Simulation summary

With r²SCAN+U, we obtain for FePtInO5 (No. 4) a calculated Eg^dir of 1.84 eV.